Computed values

When a single Cu adatom on Ti(0001) is calculated with DFT-PBEsol (remark: the same calculation in r2SCAN+rVV10 missed its lab check on barriers; the program warned about an electronic state), the adatom migration barrier for hopping in the most favourable direction is 0.029 eV. We ran ωB97M-V//ωB97X-D3(BJ) on the gas-phase dissociation FeCp(SiH3)(CO)⁺ (rearranged) → Fe(SiH3)(CO) + Cp⁺ (remark: not checked against measurements; a ground state's spin is unsure) and found that its energy change on dissociation at 0 K is 4.61 eV. When Hf0.5Zr0.5O2 in the polar orthorhombic Pca2_1 structure with Y replacing 6.25% and Ce replacing 3.12% of the cations, charge-balanced by vacancies on 1.56% of the O sites (stress-free, one quasi-random Zr15Hf14Y2CeO63 cell, single domain, axis 1 the long one and 3 along the polarization as counted from fluorite) is calculated with DFT (r2SCAN) (remark: not checked against measurements), the elastic stiffness C11 is 348 GPa, the elastic stiffness C22 is 380 GPa, the elastic stiffness C33 is 380 GPa, the elastic stiffness C23 is 126 GPa, the elastic stiffness C13 is 110 GPa and the elastic stiffness C12 is 137 GPa. We ran transition-state theory on PBEsol with r2SCAN+rVV10's prefactor on a lone Al adatom on an In-doped Al(111) surface (1/4 of top-layer sites substituted) (remark: not checked against measurements; the added element's arrangement is assumed) and found that its per-path rate constant for hopping in the lowest-barrier direction at 25 °C is 58000 s⁻¹, its per-path rate constant for hopping in the lowest-barrier direction at 100 °C is 2e+06 s⁻¹, its per-path rate constant for hopping in the lowest-barrier direction at 250 °C is 1.1e+08 s⁻¹ and its per-path rate constant for hopping in the lowest-barrier direction at 400 °C is 1e+09 s⁻¹. We ran PBE0-D3(BJ) on the gas-phase reaction AlCl2(NSi2H6) → AlCl2 + NSi2H6 (NSi2H6: disilylamido) (remark: not checked against measurements) and found that its BDE_298 is 445.0 kJ/mol and its ΔrS(298 K, 1 bar) is 188 J/(mol K). We ran ωB97M-V//ωB97X-D3(BJ) on the ligand-exchange reaction CpNi(allyl) + Si2H6 → CpNiH + CH2CHCH2SiH2SiH3 in the gas phase and found that its singlet-path transmission coefficient κ (Eckart tunneling, highest TS, 100 °C) is 0.92, its singlet-path transmission coefficient κ (Eckart tunneling, highest TS, 200 °C) is 0.94, its singlet-path transmission coefficient κ (Eckart tunneling, highest TS, 300 °C) is 0.95 and its singlet-path transmission coefficient κ (Eckart tunneling, highest TS, 400 °C) is 0.95. When Zn on Ga's site in β-Ga2O3 (C2/m) (charge 0, spin 1/2, on the Ga site with 4 O at a mean 1.84 Å, about Cs symmetry, nucleus: Ga with 4 O at 1.83 to 1.87 Å, 4.43 Å from the atom with the most spin, mean of 2 alike) is calculated with hybrid DFT (HSE06), the ⁶⁹Ga quadrupole coupling constant is -15.2 MHz, the asymmetry of the EFG tensor is 0.87, the Voronoi spin population of the atom is 0.001 electrons, the spin-up minus spin-down p occupation in the atom's PAW sphere is 0.001 electrons and the integrated d spin density inside the atomic PAW sphere is 0.001 electrons. When tetrakis(dimethylamido)hafnium adsorbed on a full inhibitor layer of 2,2,6,6-tetramethyl-3,5-heptanedione (enol) (bound by Hthd → C11H19O2* + ½ H2; 1.3 per nm²) on bare Cu(111) (1.48 nm² cell) is calculated with transition-state theory on optB88-vdW//r2SCAN+rVV10 (remark: not checked against measurements; the inhibitors move aside, over an unknown barrier; with estimated vibrations), the Arrhenius Ea for molecular desorption at 250 °C is 1.18 eV, the log10 k_des (k_des in s⁻¹) for desorption of the intact molecule at 150 °C is 5.0, the log10 k_des (k_des in s⁻¹) for desorption of the intact molecule at 250 °C is 7.7 and the log10 k_des (k_des in s⁻¹) for desorption of the intact molecule at 350 °C is 9.5. We ran one-shot HSE06 on r2SCAN+rVV10 orbitals and geometries on a freestanding AlN thin film with (11-20) orientation and 10 cation layers derived from the wurtzite structure (P63mc) (with 4 H2O taken up on each face per 27 Å² cell) (remark: not checked against measurements) and found that its E − E(bulk P63mc wurtzite + free H2O) at 0 K is -337.2 meV per cation. We ran RPBE-D3//r2SCAN+rVV10 on AlMe3 adsorbed on amorphous Si2N2O with 1.7 NH2, 3.4 OH and 3.4 NH per nm² (coverage 0.85 per nm², intact) (remark: not checked against measurements; one small patch, and a learned potential made the glass; counts from the monomer, though the vapour can be largely dimers; the surface is metastable, as it has a lower form) and found that its energy of adsorption, negative when adsorption is favorable is -1.18 eV. We ran ωB97M(2)//PBE0-D3(BJ) on the gas-phase reaction AlH2F → AlF + H2 (remark: not checked against measurements) and found that its molar enthalpy of reaction at 298 K is 54.1 kJ/mol. When the aqueous cleavage of the B-N bond of B(OH)2-NHB(NH2)2 (a cluster model of boron nitride) by F⁻ (3 further explicit waters, etchant at 1 mol/L, associative path) is calculated with DLPNO-CCSD(T)/CBS//B3LYP-D4 plus ωB97M-V/SMD solvation (remark: this method missed its lab check), the G_rel of the 3rd intermediate (adduct, T = 25 °C, zero at isolated reactants) is 66.8 kJ/mol, the G(TS4) − G(separated reactants) for B-N cleavage at 25 °C is 80.4 kJ/mol and the G(product complex) − G(separated reactants) at 25 °C is 12.9 kJ/mol. We ran B3LYP-D4/C-PCM on aqueous GeH3-GeH3 (before any attack on the bond shown by the dash) and found that its internuclear distance of the scissile Ge–Ge bond to the leaving group is 2.433 Å. We ran hybrid DFT (HSE06) on Ge(Zr) in monoclinic ZrO2 (net spin 1 μB at charge +1 and 0 μB at charge 0) (remark: the host itself traps this carrier about as well) and found that its (+/0) defect level above the top of the valence band is 0.62 eV and its (+/0) defect level below the bottom of the conduction band is 4.67 eV. We ran ωB97M-V/C-PCM//B3LYP-D4 on the aqueous reaction of HF with Sn(OH)3-NHSn(OH)3 (a model cluster for the oxidised surface of tin nitride) that breaks the Sn–N bond (3 further explicit waters, etchant at 1 mol/L, a path on which the metal first binds the new group) (remark: this method missed its lab check; the change with temperature is unreliable; the metal has fewer neighbors than in many solids, so may react far more easily than its film; the metal may hold too few waters; ωB97M-V's barriers on metals are below measured ones; forms with a further bridge, which can be much lower, were left out) and found that its lg(k/s⁻¹) per bond from Eyring theory at 80 °C and c(etchant) = 1 mol/L is 4.9. When TiSi2 (Fddd) (0.2 at.% excess Ti, with a the shortest axis and c the longest) is calculated with PBEsol + transition-state theory with r2SCAN vibrations (remark: the same calculation in r2SCAN missed its lab check on diffusion in compounds; leaves out a mechanism that could be faster; a lower path may exist), the Arrhenius activation energy of the b-axis net-transport diffusion coefficient (not the tracer one) of Si at 300 °C is 2.37 eV, the log10 of the mass-transport (non-tracer) diffusion coefficient of Si along the b axis in cm²/s at 100 °C is -33.6, the log10 of the mass-transport (non-tracer) diffusion coefficient of Si along the b axis in cm²/s at 300 °C is -22.4 and the log10 of the mass-transport (non-tracer) diffusion coefficient of Si along the b axis in cm²/s at 400 °C is -19.3. We ran LAK on r2SCAN geometries on a Zn atom (bonded to 4 O; 2.32 Å from the defect) at an O vacancy (charge +2; the missing O was bonded to 2 Ga and 1 Zn; nearest metals Ga at 1.8 Å, Ga at 2.0 Å, Zn at 2.3 Å, Zn at 3.0 Å and Zn at 3.7 Å) in low-density a-InGaZnO4 model with ρ = 5.24 g·cm⁻³ (remark: such values missed their lab check; a learned potential made the glass; includes a lasting rearrangement of the glass) and found that its C_Q(⁶⁷Zn) is -31.1 MHz. We ran DFT (r2SCAN) on an O atom (bonded to 3 Ga and 1 Zn; to 2 Ga and 1 Zn without the defect; 2.95 Å from the defect) at an O vacancy (charge 0; the missing O was bonded to 1 Ga and 3 Zn; nearest metals Zn at 1.5 Å, Zn at 1.6 Å, Zn at 1.9 Å, Ga at 2.6 Å and Zn at 3.1 Å) in amorphous In-Ga-Zn oxide (In:Ga:Zn = 1:3:6) (remark: not checked against measurements; a learned potential made the glass; includes a lasting rearrangement of the glass; with the core hole its sign may differ) and found that its initial-state oxygen 1s core-electron binding energy minus its mean value in the film without defects is 0.43 eV and its ΔEB(O 1s, initial state) with respect to the same site in the defect-free cell is 0.27 eV. We ran B2GP-PLYP-D3(BJ)//ωB97X-D3(BJ) on the gas-phase DEA reaction HSO2 + e⁻ → S(O)H + O⁻ (remark: not checked against measurements) and found that its 0 K thermochemical threshold energy is 2.37 eV. We ran HSE06-D3(BJ)//r2SCAN+rVV10 with a ωB97M-V cluster correction on the etch step (*N)2(*NH)Si(OCH3) + H2O(g) → (*N)2Si(OCH3)(OH)···*NH2 (H2O adding across the Si-N back bond (to *NH)) on (0001) surface of β-Si3N4 terminated by NH2 (6.0 nm⁻²) and NH (6.0 nm⁻²) (1.50 nm² cell) (remark: not checked against measurements) and found that its reactant adsorption energy (negative if bound) is -0.47 eV and its E(product) − E(separated reactants) is 0.89 eV. When rutile PdO2 is calculated with rev-vdW-DF2 (remark: has imaginary modes; open d shells are described poorly without a U), the ω_max (no LO–TO splitting) is 686 1/cm, the zero-point energy is 0.064 eV atom⁻¹ and the S_vib at 298 K per mole of formula units is 77.0 J/(mol K). When breakdown of Ti(NH3)Cl already adsorbed on N/Ti-terminated TiN(100) into TiCl* and NH3* is calculated with rev-vdW-DF2 (remark: this method missed its lab check), the ETS − EIS, with the adsorbed reactant as initial state is 0.57 eV. We ran ωB97M-V//ωB97X-D3(BJ) on the gas-phase dissociation Mo(NtBu)Cl⁺ → Mo(NtBu) + Cl⁺ (remark: not checked against measurements; a ground state's spin is unsure) and found that its energy change on dissociation at 0 K is 10.66 eV. We ran optB88-vdW//rev-vdW-DF2 on SiBrCH3(ads) → CH3(ads) + SiBr(ads) on TiSi(210) (Si termination, cell axes b < c < a) (remark: the same calculation in rev-vdW-DF2 missed its lab check) and found that its ETS − EIS, with the adsorbed reactant as initial state is 1.20 eV.